Simulation summary

LaYGaAl [F-43m], Ge_Al, 1-in-16 replacement by r2SCAN -> lattice constant a 7.384 Å, mean distance from the doped site to its 8 nearest neighbours 3.150 Å, change in volume per atom -0.122 %
CaPb [P4/mmm], (110) surface, 20.1 Å film by LDA (remark: doubtful: it includes the strain energy of another functional's geometry) -> surface energy 0.62 J/m²
Sc2Ge2Te5 [R3m], Se substituting for Te (site 4 of 5), 1 in 20 by rVV10 -> density of states within about 0.4 eV of the Fermi level 0.235 states/eV per atom
Ca3Ir2B [C2/c], (100) facet, t_film = 13.4 Å by PBEsol -> calculated band gap 0.00 eV